1. Cd4Zn2Se2Te3S (space group P1), +1% biaxial strain in the (100) plane: HSE06 (remark: without LO-TO splitting) highest optical phonon frequency at Γ 267 cm^-1
2. BaNiO2 (space group Cmcm), shear strain of +1.2% between the [001] and [010] directions: HSE06 (remark: without LO-TO splitting) highest optical phonon frequency at Γ 611 cm^-1